DFT results

a Pca2_1 Hf₀.₅Zr₀.₅O₂ (011) slab in vacuum (8 cation layers) (polar axis along c, alternating Hf and Zr planes, 1 NH₃ adsorbed per 37 Å² surface cell on each side) was studied in PBEsol on r2SCAN+rVV10 geometries (remark: not checked against measurements; includes the effect of the field from its faces' net charge; it may have no barrier to the lower form; only metastable), where its surface excess energy per unit area relative to the parent crystal and gaseous NH₃ at 0 K, averaged over both sides equals 1.141 J/m^2 and its E_rel w.r.t. monoclinic P21/c bulk and NH₃(g) at 0 K equals 388.8 meV per cation.
Within PBEsol on r2SCAN+rVV10 geometries, a Pca2_1 HfO₂ (101) slab in vacuum (8 cation layers) (polar axis along c, 1 O replaced by NH on each surface per 36 Å² cell) (remark: not checked against measurements; includes the effect of the field from its faces' net charge; it may have no barrier to the lower form; only metastable) is found to have a surface excess energy per unit area, averaged over the top and bottom surfaces and referenced to the crystal and free NH₃ and H₂O at 0 K of 2.329 J/m^2, an E_rel w.r.t. bulk monoclinic P21/c, NH₃(g) and H₂O(g) at 0 K of 721.3 meV per cation and a ΔE_rxn of the bare slab with NH₃, evolving H₂O, per O exchanged for NH (negative if exothermic) of 0.816 eV.